## NiAl (Pm-3m), randomly placed Cu atoms on Ni sites, 11.8 per 100 lattice sites, or 24% of the Ni sites, atoms at rest, averaged over directions
r2SCAN + Kubo-Greenwood on PBEsol geometries results
residual resistivity ρ_0: 6.7 μΩ cm
residual electrical resistivity normalized by defect concentration: 0.57 μΩ cm per % of sites

## Mo (#229), random substitution of molybdenum by zinc, concentration of 12.0 per 100 host sites, no thermal vibrations, isotropic average
LDA + Kubo-Greenwood on PBEsol geometries results
residual resistivity ρ_0: 66.6 μΩ cm
residual electrical resistivity normalized by defect concentration: 5.5 μΩ cm per % of sites

## MoSi2 (#139), anti-site disordering, Bragg–Williams S = 0.50 (1 perfect order, 0 complete disorder), ferromagnetic initial moments, no thermal vibrations, orientationally averaged, spin-up and spin-down channels conducting in parallel
LDA + Kubo-Greenwood on PBEsol geometries results
remark: not checked against measurements; the true value may be far higher, owing to localization; the host has few or slow carriers, so it may be off severalfold; run without spin, though such a defect may be magnetic; the lattice partly rebuilt itself on relaxing; a cell changed shape, which a film might not allow; relaxed without spin
residual resistivity ρ_0: 281 μΩ cm

## Ir (Fm-3m), randomly placed Ru atoms on Ir sites, 12.0 per 100 lattice sites, atoms at rest, averaged over directions
LDA + Kubo-Greenwood on PBEsol geometries results
remark: spin-orbit coupling, which is left out, would probably raise it
residual resistivity ρ_0: 1.7 μΩ cm
residual electrical resistivity normalized by defect concentration: 0.14 μΩ cm per % of sites

## CoSi2 (#225), random substitution of silicon by tin, Si-site fraction 18%, overall site fraction 12.1/100, no phonons, direction-averaged
LDA + Kubo-Greenwood on PBEsol geometries results
remark: over 15% unsure, as the sampled cells differ
residual resistivity ρ_0: 24.6 μΩ cm
residual electrical resistivity normalized by defect concentration: 2.0 μΩ cm per % of sites

## amorphous Ru50Zr50, melt-quenched, atoms at rest
r2SCAN + Kubo-Greenwood on PBEsol geometries results
remark: this method missed its lab check on glasses; a learned potential made the glass
residual resistivity ρ_0: 163 μΩ cm

## TiSi2 (#70), random substitution of titanium by palladium, Ti-site fraction 36%, overall site fraction 11.9/100, no phonons, direction-averaged
r2SCAN + Kubo-Greenwood on PBEsol geometries results
residual resistivity ρ_0: 208 μΩ cm
residual electrical resistivity normalized by defect concentration: 17 μΩ cm per % of sites

## Ti72Al18O10 as a non-crystalline solid, melt-quench model, fixed atomic positions
r2SCAN + Kubo-Greenwood on PBEsol geometries results
remark: this method missed its lab check on glasses; a learned potential made the glass
residual resistivity ρ_0: 210 μΩ cm

## Ru2Al3 (#139), randomly distributed C interstitials, concentration of 6.0 per 100 host sites, no thermal vibrations, isotropic average
PBEsol + Kubo-Greenwood results
remark: not checked against measurements
residual resistivity ρ_0: 180 μΩ cm
residual electrical resistivity normalized by defect concentration: 30 μΩ cm per % of sites

## Ru (#194), random substitution of ruthenium by niobium, concentration of 3.1 per 100 host sites, no thermal vibrations, isotropic average
PBEsol + Kubo-Greenwood results
residual resistivity ρ_0: 7.5 μΩ cm
residual electrical resistivity normalized by defect concentration: 2.4 μΩ cm per % of sites

## NiSi (#62), random substitution of silicon by antimony, Si-site fraction 24%, overall site fraction 12.0/100, no phonons, direction-averaged
PBEsol + Kubo-Greenwood results
remark: a cell changed shape, which a film might not allow
residual resistivity ρ_0: 50.7 μΩ cm
residual electrical resistivity normalized by defect concentration: 4.2 μΩ cm per % of sites

## W (#229), random substitution of tungsten by sulfur, concentration of 12.0 per 100 host sites, no thermal vibrations, isotropic average
r2SCAN + Kubo-Greenwood on PBEsol geometries results
remark: spin-orbit coupling, which is left out, would probably raise it; not fully relaxed
residual resistivity ρ_0: 108 μΩ cm
residual electrical resistivity normalized by defect concentration: 9.0 μΩ cm per % of sites

## HfN (#225), random substitution of hafnium by tungsten, Hf-site fraction 24%, overall site fraction 12.0/100, no phonons, direction-averaged
PBEsol + Kubo-Greenwood results
residual resistivity ρ_0: 137 μΩ cm
residual electrical resistivity normalized by defect concentration: 11 μΩ cm per % of sites

## CuAl2 (#140), random substitution of aluminum by titanium, Al-site fraction 4%, overall site fraction 2.9/100, no phonons, direction-averaged
LDA + Kubo-Greenwood on PBEsol geometries results
residual resistivity ρ_0: 30.3 μΩ cm
residual electrical resistivity normalized by defect concentration: 11 μΩ cm per % of sites

## Al (#225), random substitution of aluminum by fluorine, concentration of 2.9 per 100 host sites, no thermal vibrations, isotropic average
LDA + Kubo-Greenwood on PBEsol geometries results
remark: many defects may have changed form on relaxing
residual resistivity ρ_0: 8.6 μΩ cm
residual electrical resistivity normalized by defect concentration: 3.0 μΩ cm per % of sites

## Co50Mo50 as a non-crystalline solid, melt-quenched, FM starting moments, ions held fixed, spin-resolved conductivities summed
r2SCAN + Kubo-Greenwood on PBEsol geometries results
remark: the same calculation in PBEsol missed its lab check on glasses; spin mixing could raise it; this functional tends to overestimate metals' moments; a learned potential made the glass
residual resistivity ρ_0: 120 μΩ cm

## PtAl2 (Fm-3m), randomly placed Pt vacancies, 5.8 per 100 lattice sites, or 17% of the Pt sites, atoms at rest, averaged over directions
LDA + Kubo-Greenwood on PBEsol geometries results
remark: spin-orbit coupling, which is left out, would probably raise it
residual resistivity ρ_0: 26.9 μΩ cm
residual electrical resistivity normalized by defect concentration: 4.6 μΩ cm per % of sites

## Ni36Al54C10 as a non-crystalline solid, melt-quench model, fixed atomic positions
LDA + Kubo-Greenwood on PBEsol geometries results
remark: the same calculation in r2SCAN missed its lab check on glasses; some light atoms bonded to each other; not fully relaxed; a learned potential made the glass
residual resistivity ρ_0: 145 μΩ cm

## Co2Si (#62), anti-site disordering, Bragg–Williams S = 0.74 (1 perfect order, 0 complete disorder), ferromagnetic initial moments, no thermal vibrations, orientationally averaged, spin-up and spin-down channels conducting in parallel
LDA + Kubo-Greenwood on PBEsol geometries results
remark: not checked against measurements; may be somewhat high, as the method gives the perfect crystal a resistivity too; spin mixing could raise it; the host has few or slow carriers, so it may be off severalfold; any ferromagnetism of this host is weak, and may not be real
residual resistivity ρ_0: 158 μΩ cm

## Ru50W50 as a non-crystalline solid, melt-quench model, fixed atomic positions
r2SCAN + Kubo-Greenwood on PBEsol geometries results
remark: this method missed its lab check on glasses; a learned potential made the glass
residual resistivity ρ_0: 120 μΩ cm

## Ni3Al (#221), random substitution of aluminum by nickel, defect concentration 2.9 per 100 sites overall, 12% on the Al sublattice, FM starting configuration, frozen lattice, orientationally averaged, 1/ρ = 1/ρ_↑ + 1/ρ_↓
LDA + Kubo-Greenwood on PBEsol geometries results
remark: the extrapolation to zero broadening is over 20% unsure; spin mixing could raise it; spin-orbit coupling, which is left out, would probably raise it; functionals differ widely on it; any ferromagnetism of this host is weak, and may not be real
residual resistivity ρ_0: 40.8 μΩ cm
residual electrical resistivity normalized by defect concentration: 14 μΩ cm per % of sites